Calculations on a (110)-oriented surface of Zr4CN3 (No. 123) (9.2 Å film) with r²SCAN yield a density of states within about 0.2 eV of the Fermi level of 0.273 states/eV per atom.

Calculations on a neutral Ta-site vacancy (site 2 of 2) in Ta4Hf3C7 (No. 12) (42-atom cell) with r2SCAN+SOC yield a density of states within about 0.4 eV of the Fermi level of 0.196 states/eV per atom.

With HSE12s, we obtain for a neutral Ge vacancy in Ti6PtGe2 (P-62m) (27-atom cell) a density of states within about 0.4 eV of the Fermi level of 0.799 states/eV per atom.

With r²SCAN, we obtain for a (001)-oriented surface of NaCuF3 (sodium copper trifluoride) (No. 62) (5.4 Å film) a surface energy of 0.38 J/m2.

With MGGAC, we obtain for substitutional La (12-fold site) in A15 tungsten (6.25% La) a density of states within about 0.4 eV of the Fermi level of 0.636 states/eV per atom.

Calculations on Cu on the Ga site in Ga4Zn3Mg2 (No. 69) (1 in 16) with GGA-PBEsol yield a substitution energy of -0.04 eV.

With LDA, we obtain for TaW3Mo4 (P2/m) a volume of 15.5 Å³/atom.

With HSE, we obtain for a neutral N-site vacancy (next to 2 Cr, 1 Hf and 3 Zr) in Cr2Zr2HfN5 (No. 12) (30-atom cell, from the pure elements) (remark: doubtful: it includes the strain energy of another functional's geometry) a defect formation energy of 2.85 eV.